adlayer of acac on Al-terminated RuAl(100), 1.61 nm² cell, acac: acetylacetonate / rev-vdW-DF2 (remark: not checked against measurements) / adlayer formation energy per adsorbate at 0.6 nm⁻², from CH4(g), H2O(g) and H2(g) 2.82 eV / adlayer formation energy per adsorbate at 2.5 nm⁻², from CH4(g), H2O(g) and H2(g) 2.73 eV / adlayer formation energy per adsorbate at 3.1 nm⁻², from CH4(g), H2O(g) and H2(g) 2.83 eV / adlayer formation energy per adsorbate at 3.7 nm⁻², from CH4(g), H2O(g) and H2(g) 3.16 eV / adlayer formation energy per adsorbate at 5.0 nm⁻², from CH4(g), H2O(g) and H2(g) 3.86 eV
a Si dangling bond (backed by three O) near the interface of SiO2 on Si(110) (model 2), 3.5 Å into the amorphous SiO2 from interface 1, total charge 0, reaction: Si• + H2 → Si-H + H / r2SCAN+rVV10 + transition-state theory with a kT/h prefactor (remark: one path at one site in one model; the same calculation in HSE06 missed its lab check) / log10(kf/s⁻¹) with zero-point energy correction at 125 °C 6.0 / log10(kf/s⁻¹) with zero-point energy correction at 400 °C 9.1 / log10 k_−1 (k_−1 in s⁻¹, reverse step, ZPE-corrected) at 125 °C 10.7 / log10 k_−1 (k_−1 in s⁻¹, reverse step, ZPE-corrected) at 400 °C 11.9
a-In-Zn-O (cation ratio In:Zn = 5:1), Zn atom (neighbours O at 1.97, 1.97 and 2.03 Å; H at 1.65 Å; nearest metal In at 2.93 Å; 1.65 Å from the defect) at interstitial H (charge -1; as H on metal; nearest metals Zn at 1.6 Å, In at 1.9 Å, In at 2.9 Å, Zn at 3.1 Å and In at 3.5 Å) / LAK on r2SCAN geometries (remark: such values missed their lab check; a learned potential made the glass; usually not the lowest form at this charge) / electric quadrupole interaction constant C_Q(⁶⁷Zn) 15.2 MHz / electric field gradient asymmetry parameter 0.57
bond scission of adsorbed Mo(CO)3 that gives Mo(CO)2* and CO* on Si-terminated MoSi2(112) with the tetragonal crystal structure / harmonic transition-state theory on RPBE//rev-vdW-DF2 / 200 °C forward rate constant, log10(k/s⁻¹) 4.0 / 300 °C forward rate constant, log10(k/s⁻¹) 5.5 / 400 °C forward rate constant, log10(k/s⁻¹) 6.6 / log10 kb (s⁻¹ per site, unit coverages) at 300 °C 9.8
the aqueous cleavage of the Si-H bond of Si(SiH3)F2-H (a cluster model of silicon) by water, 3 further explicit waters, in pure water, an alternative to the lowest path found, associative path / ωB97M-V/SMD//B3LYP-D4 (remark: this method missed its lab check) / largest free energy barrier at 25 °C measured from the reactants or any preceding minimum 68.7 kJ mol⁻¹
gas-phase dissociation SiMe2Cl⁺ → SiMeCl + CH3⁺ / ωB97M-V//ωB97X-D3(BJ) (remark: not checked against measurements) / E_diss at 0 K 5.45 eV
a-In-Zn-O (cation ratio In:Zn = 1:3), O atom (of a hydroxyl; neighbours Zn at 1.94 Å (which has 4 O), Zn at 1.97 Å (4 O), Zn at 2.09 Å (4 O); H at 1.015 Å; 1.02 Å from the defect) at interstitial H (charge +1; as a hydroxyl; nearest metals Zn at 2.4 Å, Zn at 2.5 Å, Zn at 2.5 Å, Zn at 2.5 Å and In at 2.6 Å) / r2SCAN with half a core hole (remark: such values missed their lab check; a learned potential made the glass) / change in oxygen K-edge X-ray absorption onset energy from that of the same atom without the defect 1.98 eV / O K-edge absorption centroid shift relative to the same atom without the defect 1.64 eV
gaseous Sn(NMe2)2, name: bis(dimethylamido)tin / r2SCAN-D4//ωB97X-D3(BJ) (remark: not checked against measurements) / vertical IE 7.04 eV / ionization energy (adiabatic) 6.89 eV / EA_vert 0.16 eV / adiabatic electron affinity 0.55 eV / vertical detachment energy (VDE) of the anion 0.80 eV
amorphous In-Ga-Zn-O (In:Ga:Zn = 1:3:2), In atom (with a share of the trapped electrons; neighbours O at 2.20, 2.27 and 2.35 Å; nearest metal Zn at 2.88 Å; 3.05 Å from the defect) at interstitial H (charge -1; as a hydroxyl; nearest metals Ga at 2.4 Å, Zn at 2.5 Å, In at 3.1 Å, Ga at 3.4 Å and Zn at 3.7 Å) / r²SCAN (remark: not checked against measurements; a learned potential made the glass; it may ionize in a larger cell; metals trap two of the electrons, and in HSE06 such forms are almost never as stable as charge +1; without the cell's charged background, about 0.2 eV higher per unit of positive charge; with the core hole its sign may differ) / initial-state In 1s core-level shift (CLS) from the mean In binding energy in the defect-free film -0.01 eV / In 1s binding energy shift without final-state effects, relative to the same atom in the absence of the defect 0.14 eV
amorphous SiO2 with 4.1 OH per nm², bis(cyclopentadienyl)dimethylhafnium adsorbed, 1.45 nm² cell / transition-state theory on HSE06-D3(BJ)//r2SCAN+rVV10 (remark: not checked against measurements; one patch of a glass that a learned potential made; the slab has a lower form) / Arrhenius E_des for intact molecular desorption at 250 °C 1.23 eV / log10 of the rate coefficient for molecular desorption in s⁻¹ at 150 °C 3.4 / log10 of the rate coefficient for molecular desorption in s⁻¹ at 250 °C 6.3 / log10 of the rate coefficient for molecular desorption in s⁻¹ at 350 °C 8.2 / log10 of the rate coefficient for molecular desorption in s⁻¹ at 450 °C 9.5
bare Mo(110), MoO2Cl2 adsorbed on a full inhibitor layer of 1,2,4-triazole (bound by triazole → C2H3N3*; 2.6 per nm²), 1.54 nm² cell / optB88-vdW//r2SCAN+rVV10 (remark: not checked against measurements) / adsorption energy for molecular (undissociated) adsorption, negative if favorable -2.56 eV
Ti/Mo interface with (0001)_hcp ∥ (110)_bcc, lowest layer listed first, 14 and 15 surface cells matched, strain within 0.7%, close-packed rows parallel / RPBE (remark: the same calculation in r2SCAN missed its lab check; an idealized interface) / adhesion work of Mo atop Ti 4.30 J/m²
amorphous InGaZnO4 (a-InGaZnO4), O atom (bonded to 1 In, 1 Ga and 2 Zn; 2.84 Å from the defect) at an O vacancy (charge +2; the missing O was bonded to 1 In, 1 Ga and 2 Zn; nearest metals Ga at 2.0 Å, Zn at 2.1 Å, Zn at 2.2 Å, In at 2.4 Å and Ga at 3.5 Å) / r²SCAN (remark: such values missed their lab check; a learned potential made the glass) / ¹⁷O NMR quadrupolar coupling parameter C_Q -2.96 MHz / electric field gradient asymmetry parameter 0.67
hydroxyl-terminated α-Al2O3(0001) at a bridging OH coverage of 15.3 nm⁻², surface O atom (bonded to 2 Al, and to Si of the adsorbate; accepting an H bond from O; level with the adsorbate-free surface's top heavy atom) beside the adsorbed product of the step O-H* + Si2Cl6 → O-Si(SiCl3)Cl2* + HCl (SiCl3 = trichlorosilyl), surface concentration Γ = 0.73 nm⁻² / r2SCAN on r2SCAN+rVV10 geometries (remark: the product may have lower forms) / initial-state Bader charge of O (no core hole) -1.63 e / net Bader charge of the core-ionized oxygen atom, core-hole charge included -0.94 e
the gas-phase dissociative ionization e⁻ + GaMe2Ph → GaMe2⁺ + Ph + 2 e⁻ / B2GP-PLYP-D3(BJ)//ωB97X-D3(BJ) (remark: not checked against measurements) / thermochemical reaction threshold ΔE(0 K) 9.69 eV
gas-phase dissociative ionization e⁻ + GeMe3(OAc) → GeMe2(OAc)⁺ + CH3 + 2 e⁻ / ωB97M-V//ωB97X-D3(BJ) (remark: not checked against measurements) / thermochemical reaction threshold ΔE(0 K) 9.12 eV
gaseous ZrClBr2, name: dibromochlorozirconium / r2SCAN-D4//ωB97X-D3(BJ) / vertical IE 7.85 eV
β-Si3N4 (0001) with surface densities of 6.0 nm⁻² for NH2 and 6.0 nm⁻² for NH, surface N atom (bonded to 2 H and Si, and to Hf of the adsorbate; 0.1 Å above the adsorbate-free surface's top heavy atom) beside the adsorbed product of the step N-Hf(NEtMe)3* + NH3 → N-Hf(NH2)(NEtMe)2* + HNEtMe (earlier: Hf(NEtMe)4 binds at N-H and loses NEtMe as HNEtMe), surface concentration Γ = 0.67 nm⁻² / HSE06 ΔSCF on r2SCAN+rVV10 geometries (remark: its lab check passed, but had no case like this; the product may have lower forms) / N 1s binding energy (referenced to the vacuum level of the adsorbate-free surface, calibrated to one measured line) 402.66 eV / binding energy offset of the nitrogen 1s photoemission peak from the substrate's own peak 2.22 eV
Ge(100)-(2×1), with one Cl on each dimer atom, etch step Cl2(g) → Cl (on its neighbour Ge) + Cl (on the site's own Ge), with the surface's Ge-Ge (the named bond) parted (the first reaction of Cl2 near the Ge-Ge back bond of (*Ge)2GeCl2; once the site has reacted with 1 Cl2), 1.28 nm² cell / RPBE//r2SCAN+rVV10 (remark: r2SCAN+rVV10 missed its lab check on barriers; another bond may react more easily; includes the strain of a crowded layer) / E(TS) − E(adsorbed state) 0.82 eV / ETS relative to the separated reactants 0.99 eV / backward reaction barrier 2.12 eV / max_(i<j) (Ej − Ei) along the reaction path 0.99 eV
the gas-phase reaction Zr(iBu)(NMe2)3 → ZrH(NMe2)3 + Me2C=CH2 / transition-state theory on PBE0-D3(BJ) (remark: not checked against measurements) / log10 of the high-pressure-limit rate constant in s⁻¹ at 200 °C -0.6 / log10 of the high-pressure-limit rate constant in s⁻¹ at 300 °C 1.8 / log10 of the high-pressure-limit rate constant in s⁻¹ at 400 °C 3.5
shorted MIM capacitor with a wurtzite AlN(0001) dielectric and Mo(111) electrodes, 8-cation-layer monodomain film, abrupt interfaces, body-centered cubic molybdenum strained to match / LDA on r2SCAN+rVV10 geometries (remark: not checked against measurements; an electrode reconstructed) / E⊥ in the film (normal to the film plane, negative if opposing P) -0.2 MV/cm
α-quartz GeO2, C_i migration, path: the lowest for long-range travel along one line, charge 0 / r²SCAN (remark: not checked against measurements) / Em 2.82 eV
gaseous BMe2Cl, name: chlorodimethylborane / r2SCAN-D4//ωB97X-D3(BJ) / ionization energy (adiabatic) 9.93 eV
Ru(0001), with a quarter layer of O in hcp hollows (2×2), surface Ru atom (bonded to 9 Ru, and to S of the adsorbate; 1.2 Å below the adsorbate-free surface's top heavy atom) beside intact adsorbed PhSH, coverage 0.99 per nm² / PBEsol ΔSCF on r2SCAN+rVV10 geometries (remark: its lab check passed, but had no case like this; at best metastable, as a reacted form is lower) / Fermi-referenced Ru 3d5/2 XPS binding energy calibrated to a single measured peak 279.68 eV / binding energy offset of the ruthenium 3d5/2 photoemission peak from the substrate's own peak -0.31 eV